DFT results

Q: What does PBE give for SbB7N8 [P-6m2, No. 187]?
A: The N(E) within ~0.4 eV of EF is 0.104 states/eV per atom.

Task: estimate the SevenNet-0 (machine-learned potential) result for BeHg2ZnTe4 [Pmm2, No. 25].
Answer: Voigt–Reuss–Hill shear modulus 12.32 GPa and VRH-averaged elastic modulus E 33.48 GPa

Task: estimate the PBE result for CoIrAgCu [P3m1, No. 156] (remark: doubtful).
Answer: bare c-axis plasma frequency ωp,c 4.611 eV

Q: What does PET-MAD-S 1.6+D3(BJ) (machine-learned potential) give for AlB3N4 [Imm2, No. 44]?
A: The average volume per atom is 9.8 Å3/atom.

Q: What does r2SCAN give for Hf2Si2SO7 [Cm, No. 8] (+5.4% shear strain between [100] and [010])?
A: The avg. NN distance rNN is 1.740 Å, the minimum distance from Si to its nearest neighbors is 1.615 Å and the longest Si–X distance (X = first-shell neighbor) is 1.672 Å.

Task: estimate the PBEsol result for CsMgF3 [Pm-3m, No. 221].
Answer: νH 0.257, longitudinal wave speed cL in a polycrystal 5.111 km/s, isotropic aggregate VS 2.922 km/s and Debye temperature derived from elastic moduli 395.3 K

Task: estimate the PBE result for CdZnSSe [Cm, No. 8].
Answer: conduction-band effective mass 0.11 m_0

Task: estimate the PBEsol result for CoCuAl2 [Cmme, No. 67].
Answer: N(E) within ~0.2 eV of EF 0.113 states/eV per atom